Zr at the Ti position (site 2 of 4) in Ti7C3N4 (space group R-3m) (4.76% Zr) was studied in v2-sregTM, where its DOS near E_F (about ±0.4 eV) equals 0.328 states/eV per atom.
Within DFT-PBEsol, Al at the Pt position in PtRh2 (space group P-3m1) (1 in 9) is found to have a DOS near E_F (about ±0.4 eV) of 1.339 states/eV per atom.
Within DFT (LDA), In9Y2La (space group P4/mmm) is found to have a DOS near E_F (about ±0.4 eV) of 0.448 states/eV per atom.
Within DFT-r2SCAN, a neutral Cu-on-Ag antisite in Sc4AgCu2Al (space group R-3m) (32-atom cell) is found to have a DOS near E_F (about ±0.4 eV) of 0.722 states/eV per atom.
Within DFT-PBEsol, Zn at the Ag position (site 3 of 4) in InCu3Ag2 (space group P3m1) (1 in 16) is found to have a DOS near E_F (about ±0.4 eV) of 0.313 states/eV per atom.
Sn at the Si position (site 1 of 3) in β′-Mg9Si5 (1 in 10) was studied in DFT-PBEsol, where its DOS near E_F (about ±0.4 eV) equals 0.147 states/eV per atom.
Within DFT-HSE06, Ta at the Ti position (next to 12 Co and 4 Ti) in Co8NbTi3 (space group Cm) (1 in 9) (remark: doubtful: the cells may differ in a second way, such as a distortion that only some of them made, so their differences needn't come from the stated change) is found to have a DOS near E_F (about ±0.4 eV) of 0.882 states/eV per atom.
Within DFT-HSE06, Pb substituting for Sn in ZrCuSn (space group P-6m2) (1 in 12) is found to have a DOS near E_F (about ±0.4 eV) of 0.315 states/eV per atom.
Within DFT-HSE06, Al7Ni5Ca (space group Imm2) is found to have a DOS near E_F (about ±0.4 eV) of 0.330 states/eV per atom.
Sb at the S position (site 1 of 7) in ordered TaSnS3.5Se0.5 (space group P3m1) (1 in 28) was studied in optPBE-vdW, where its DOS near E_F (about ±0.4 eV) equals 0.373 states/eV per atom.
Within DFT-HSE06, HgSn5Se6 (space group C2/m) is found to have a DOS near E_F (about ±0.4 eV) of 0.175 states/eV per atom.
Neutral Bi on the Te site in Bi2In5Te (space group Fmm2) (32-atom cell) was studied in DFT-PBEsol, where its DOS near E_F (about ±0.4 eV) equals 0.428 states/eV per atom.